We ran HSE06 on tetragonal MgCd4Te5 in I-4m2, no. 119 (-1% biaxial strain in the (001) plane) and found that its theoretical smallest direct gap is 1.795 eV, its energy relative to the unstrained cell is 0.919 meV/atom and its mean in-plane stress, positive in tension is -0.424 GPa.
We ran PBE0-1/3 on layered hexagonal MgMoN2 (+2.25% shear strain between [0001] and [11-20]) and found that its theoretical smallest direct gap is 3.494 eV.